First-principles data

Q: What does PBEsol in Quantum ESPRESSO on VASP's geometries give for single-layer In2S3 with an α-In2Se3-type structure (relaxed from a polar start, fourfold metal below and sixfold above) (remark: not checked against measurements; another form is lower than the polar one)?
A: The out-of-plane 2D polarization (positive upward) is -13.09 pC/m.

Q: What does HSE06 on r2SCAN+rVV10 geometries give for a two-dimensional CuInP2S6 monolayer of the CuInP2S6 type (relaxed from a polar start, dipole pointing up) (remark: not checked against measurements; another form is lower than the polar one)?
A: The out-of-plane 2D polarization (positive upward) is 4.380 pC/m and the electrostatic potential step (vacuum above minus below) is 0.495 V.

Task: estimate the HSE06 on r2SCAN+rVV10 geometries result for 2D In2Se3 (monolayer, structure type α-In2Se3) (biaxial strain ε = +1%, relaxation started from a polar configuration, tetrahedrally coordinated metal below and octahedrally coordinated metal above) (remark: not checked against measurements).
Answer: out-of-plane 2D polarization (positive upward) -12.18 pC/m and electrostatic potential step (vacuum above minus below) -1.375 V